HSE06 on r²SCAN geometries predicts that a Ga atom (bonded to 4 O at 1.82 to 1.87 Å) in amorphous In-Ga-Zn-O (In:Ga:Zn = 2:1:2) (defect-free, quenched sample 1) (remark: such values missed their lab check; a learned potential made the glass) has a nuclear quadrupole coupling constant C_Q of ⁷¹Ga of 11.5 MHz.

HSE06-D3(BJ)//r²SCAN+rVV10 predicts that the reaction Sc* + TiCl4(g) → [1 Ti in Sc's place, with 1 Cl adsorbed]* + ScCl3(g) at a top Sc atom (originally bonded to 5 O) on pristine bixbyite Sc₂O₃(111) surface (1.67 nm² cell) (remark: not checked against measurements) has a conversion energy ΔE_conv of -1.02 eV.

rev-vdW-DF2 gives Ru(acac)2(CO) adsorbed on Ru/Si-terminated CsCl-type RuSi(110) (acac: acetylacetonate) an intramolecular Ru–C bond length of the adsorbed species of 1.96 Å.

scalar-relativistic r²SCAN predicts that the V + Hg system (two neutral atoms in free space) (lowest electronic state found, head-on collision, by centre-of-mass energy) (remark: not checked against measurements; r2SCAN's free V atom has a configuration that isn't the lowest in CCSD(T)) has a minimum approach distance at an energy of 1 eV of 2.176 Å, a minimum approach distance at an energy of 3 eV of 1.973 Å, a minimum approach distance at an energy of 10 eV of 1.697 Å, a minimum approach distance at an energy of 30 eV of 1.423 Å and a minimum approach distance at an energy of 100 eV of 1.124 Å.

PBEsol on rescaled r²SCAN geometries predicts that an extra N atom in amorphous WN (in one cell, at the most stable site, with nearby atoms W 2.00, W 2.09, W 2.17, W 2.23, W 2.33 Å away, without zero-point energy) (remark: not checked against measurements; a cell of the glass isn't fully settled; a learned potential made the glass) has a solution energy per atom at the energetically most favourable site, relative to N₂(g) of -0.88 eV.

r²SCAN+rVV10 predicts that the reaction SiH4(g) → SiH3* + H* (dissociative adsorption) at the two atoms of one dimer (bare Si and bare Si) on clean Si(001)-2×1 having a lone antimony atom in the subsurface position just under the site (2.36 nm² cell) has a formed Si-Si bond length in the final state (FS) of 2.34 Å and a H-Si bond length of the newly formed bond in the product of 1.49 Å.

r²SCAN+rVV10 predicts that antipolar orthorhombic (Pbca) ZrO2 with Ge on 6.25% of the cation sites (clamped to the polar phase's (111) plane at +1% biaxial strain, in its own lowest orientation, one quasi-random Zr30Ge2O64 cell) (remark: not checked against measurements) has a shortest pseudocubic lattice parameter of 5.054 Å, a b_pc (a_pc ≤ b_pc ≤ c_pc) of 5.103 Å and a largest pseudocubic lattice parameter of 5.266 Å.

HSE06 on r²SCAN+rVV10 geometries predicts that wurtzite-type AlN containing O at 6.25% of anion sites and charge-balancing cation vacancies at 2.08% of cation sites ((0001) film at +2% biaxial strain, Al47N45O3 cell) (remark: this method missed its lab check) has a theoretical band gap (counting any defect levels) of 4.40 eV.

r²SCAN+rVV10 gives a full inhibitor layer of pyrrole (bound by pyrrole → C4H4N* + ½ H2) on clean Cu(111) (1.48 nm² cell, 4.0 molecules per nm²) (remark: the full layer is unfavourable at 200 °C and 100 Pa) a work function (WF) of 4.48 eV.

HSE06 hybrid DFT gives SrCa2In2Ge [Cmcm] (r2SCAN structure, axes a < b < c) a ρλ along the a axis at constant λ of 14.5 ×10⁻¹⁶ Ω m², a (ρ₀λ)_b, constant mean free path of 96.0 ×10⁻¹⁶ Ω m², a ρ₀λ product along c (constant mean free path approximation) of 117 ×10⁻¹⁶ Ω m² and a resistivity times electron mean free path (same λ for all states, from the directional mean of the conductivity) of 34.0 ×10⁻¹⁶ Ω m².

RPBE//r²SCAN+rVV10 predicts that the reaction Ga(NMe2)3* → Ga vacancy + Ga(NMe2)3(g) at a top Ga atom (originally bonded to 5 F) on GaF3(01-12) at its fivefold site (2.01 nm² cell) (remark: not checked against measurements; a state may be metastable) has an energy required for desorption of the etch product of 1.44 eV.

rev-vdW-DF2 predicts that dissociation of adsorbed SiH₂ into SiH* and H* on Si-terminated NbSi₂(101̄2) (remark: this method missed its lab check) has an activation energy from the adsorbed reactant of 0.03 eV.

RPBE ΔSCF on r²SCAN+rVV10 geometries gives a Cl atom (bonded to Ta) of intact adsorbed TaCl5 on bare Ir(111) (coverage 0.98 per nm²) (remark: not checked against measurements; a charge-transfer final state, so the main line may lie higher) a Cl 2p3/2 XPS chemical shift from Cl in the 2.27 Å Cl–Ta bond of gas-phase TaCl₅ (work function of the adsorbate-free surface added) of -2.78 eV.

r²SCAN-D4//ωB97X-D3(BJ) predicts that the gas-phase ion-pair formation e⁻ + BMe2(StBu) → BMe2⁺ + StBu⁻ + e⁻ (remark: not checked against measurements) has a thermochemical threshold at 0 K of 8.45 eV.

r2SCAN meta-GGA gives P on the Si sublattice at the (131) twin in C54 TiSi₂ (1.37 solute atoms per nm², with a the shortest axis and c the longest) (remark: not checked against measurements) a segregation energy relative to the equivalent site in bulk TiSi₂ (negative if bound), most stable site of -0.10 eV.

r²SCAN-D4//ωB97X-D3(BJ) predicts that dissociative electron ionisation of an isolated ReCl₅ molecule giving neutral ReCl₄, Cl⁺ and 2 outgoing electrons (remark: not checked against measurements) has a thermochemical threshold at 0 K of 15.92 eV.

PBE0-D3(BJ) gives gaseous Fe(CO)4(py) (py: pyridine) an electric dipole moment of 6.61 D, a HOMO energy, E_HOMO of -6.17 eV, a theoretical energy difference between the LUMO and the HOMO of 4.15 eV, a ZPE of 331.3 kJ mol⁻¹, a S°_298 of 506 J/(mol K) and a harmonic wavenumber of the strongest infrared band of 2055 cm-1.

transition-state theory on rev-vdW-DF2//r²SCAN+rVV10 gives tricarbonyl(trimethylenemethane)ruthenium adsorbed on a full inhibitor layer of acetic acid (bound by AcOH + NH2* → C2H3O2* + NH3; 4.3 per nm²), less one molecule per cell, on a-Si₃N₄ surface bearing 4.3 NH₂ groups and 4.3 NH groups per nm² (1.16 nm² cell, gas at 10 Pa) (remark: not checked against measurements; one patch of a glass that a learned potential made; the slab has a lower form; with estimated vibrations) a common logarithm of the fraction of sites occupied by the intact molecule at equilibrium at 250 °C, disregarding reactions of -9.3.

HISS gives a Si dangling bond (backed by two Si and one O) near the interface of HfO2 on Si(001) (0.4 Å into the Si from interface 1, the upper (001) face of Si against HfO2, total charge 0, reaction: Si• + H2O → Si-OH + H) (remark: one path at one site in one model; the released atom ends up bonded, not free; an end point may not be fully relaxed; not checked against measurements) an E_FS relative to neutral DB + H₂O(g) of -0.47 eV.

r²SCAN+rVV10 gives a free-standing (100) film of 4 cation layers cut from body-centred tetragonal (P42/mnm) ZnO (indexed on a 5.5 × 5.5 × 3.3 Å cell, bare) (remark: not checked against measurements) a surface energy γ (mean of both faces) of 0.92 J/m2, an energy relative to bulk wurtzite (P63mc) of 333.2 meV per cation, an energy of the crystal that it was cut from relative to the bulk wurtzite (P63mc) phase of 76.7 meV per cation and a size of the vacuum-level shift from one face to the other of 0.01 eV.

ωB97M-V/C-PCM//B3LYP-D4 gives the reaction of HF with Si(OH)₃(SiH₃) in water to give SiF(OH)₃ and SiH₄ (undissociated molecules at 1 mol/L in pure water, no explicit solvent) (remark: checked against only a few measurements) a free energy of reaction ΔG_r (T = 25 °C) of -165.5 kJ mol⁻¹.

DD-PBE0 on HSE06 geometries gives the vacancy–Mg complex (VC–MgSi) in 4H-silicon carbide (4H polytype, charge -1, spin 1/2, on the hexagonal site of C and the quasi-cubic site of Si, about Cs symmetry, nucleus: Si with 3 C at 1.87 to 1.91 Å, 3.2 Å from the atom with the most spin, mean of 2 alike) a net unpaired spin inside the atomic Voronoi polyhedron of 0.095 electrons.

transition-state theory on rev-vdW-DF2//r²SCAN+rVV10 gives the reaction O-H* + MoO2(acac)2 → O-MoO(OH)(acac)2* (MoO2(acac)2 = bis(acetylacetonato)dioxomolybdenum) on amorphous WO3 with 4.1 OH per nm² (a model of tungsten's native oxide) (1.46 nm² cell, gas at 10 Pa) (remark: this method missed its lab check on sticking probabilities; a lower path may exist; one patch of a glass that a learned potential made; the product can fall back, so it assumes a further step that takes 1 s; with estimated vibrations) a log10 of the net rate per site in s⁻¹ at 150 °C, ignoring competing reactions of -11.7, a log10 of the net rate per site in s⁻¹ at 250 °C, ignoring competing reactions of -12.8, a log10 of the net rate per site in s⁻¹ at 350 °C, ignoring competing reactions of -13.6 and a log10 of the net rate per site in s⁻¹ at 450 °C, ignoring competing reactions of -14.2.

ωB97M-V//r²SCAN+rVV10 gives the reaction Ti(acac)3* + Hacac(g) → Ti(acac)4* + H* (on O) at a top Ti atom (originally bonded to 5 O) on clean rutile TiO₂(110) surface (1.15 nm² cell) (remark: not checked against measurements; a state may be metastable; crowded by its periodic images; sensitive to the slab's thickness) a ΔE_rxn for the ligand-uptake step of -0.24 eV.